{"compound": "Si dangling bond with two Ge back bonds and one O back bond near the interface between a HfO2/SiO2 stack and Si0.75Ge0.25(001) strained to the Si lattice constant", "system": "0.4 Å into the Si0.75Ge0.25 from interface 4, the lower (001) face of Si0.75Ge0.25 against SiO2, total charge 0, reaction: Si-H + H2S → Si-SH + H2", "method": "r2SCAN+rVV10", "remark": "one path at one site in one model; the products have a lower arrangement; not checked against measurements", "activation energy of the reverse reaction [eV]": 1.02, "reaction energy, ΔE [eV]": 0.49}
{"compound": "Ge(111) surface with each topmost Ge atom bonded to one H atom", "system": "etch step (*Ge)GeF3 + H2O(g) → *GeH + GeF3(OH)(g) (H2O breaking the last Ge-Ge back bond; once the site has reacted with 2 HF), in-plane cell area of 1.25 nm²", "method": "r2SCAN+rVV10", "remark": "this method missed its lab check on barriers; may include the relief of strain in an etched pit", "transition-state energy relative to the adsorbed products [eV]": 1.76}
{"compound": "OH-terminated anatase TiO2(001) with 4.7 terminal OH groups per nm²", "system": "reaction O-H* + Sn(NMe2)4 → O-Sn(NMe2)3* + HNMe2 (first ligand exchange), surface supercell of 1.28 nm²", "method": "rev-vdW-DF2//r2SCAN+rVV10", "remark": "r2SCAN+rVV10 missed its lab check on barriers; a barrierless path may exist; a higher saddle may lie on the way; other bonds change too; the saddle covers only a later part of the step; the saddle covers only part of the step", "barrier for the back reaction of the adsorbed products [eV]": 0.43}
{"compound": "near-interface Si dangling bond with one Ge and two Si back-bonds at SiO2-covered Si0.75Ge0.25(110) strained to Si", "system": "0.8 Å into the Si0.75Ge0.25 from interface 2, total charge +1, reaction: Si-H + H in a bond of the channel → bare Si + H2", "method": "r2SCAN meta-GGA", "remark": "one path at one site in one model; the same calculation in HSE06 missed its lab check", "activation energy of the reverse reaction [eV]": 0.61}
{"compound": "H/Si(100)-(2×1) with H-Si-Si-H dimers", "system": "etch step H2O2(g) → H2O (near the surface, with no covalent bond to it) + O (on the site's neighbour Si and a further Si), with the surface's Si-Si parted (the first reaction of H2O2 near the Si-Si back bond of (*Si)2(*SiH)SiH; biaxially strained by -2%), in-plane cell area of 1.14 nm²", "method": "r2SCAN+rVV10", "remark": "this method missed its lab check on barriers; a structure isn't fully relaxed; another bond may react more easily", "activation energy of the reverse reaction [eV]": 2.90}
{"compound": "clean (111) surface of bixbyite In2O3", "system": "ligand transfer O* + SiF4 → O-SiF3* + F*, which hands F to a top In atom (originally bonded to 5 O), cell area 1.78 nm²", "method": "HSE06-D3(BJ)//r2SCAN+rVV10", "remark": "not checked against measurements; a higher saddle may lie on the way; the ligand ends on another atom; the saddle covers only a later part of the step; the saddle covers only part of the step", "E_a,rev [eV]": 0.79}
{"compound": "Si(110)/SiO2 interface", "system": "Si dangling bond (backed by three Si, a centre of the Pb family) near the interface, 0.9 Å into the Si from interface 1, total charge 0, reaction: Si• + NH3 → Si-NH2 + H", "method": "HSE06 hybrid DFT", "remark": "one path at one site in one model; the bonds that change differ from those named; the released atom ends up bonded, not free; the products have a lower arrangement; not checked against measurements", "activation energy of the reverse reaction [eV]": 0.28}
{"compound": "hydroxylated monoclinic HfO2 (-111) with terminal OH, bridging OH and H2O densities of 2.3, 2.3 and 2.3 nm⁻² respectively", "system": "reaction O-H* + SiH3(NiPr2) → O-SiH3* + HNiPr2 (first ligand exchange), surface supercell of 1.31 nm²", "method": "ωB97M-V//r2SCAN+rVV10", "remark": "r2SCAN+rVV10 missed its lab check on barriers; a higher saddle may lie on the way; the by-product is still bonded", "barrier for the back reaction of the adsorbed products [eV]": 0.87}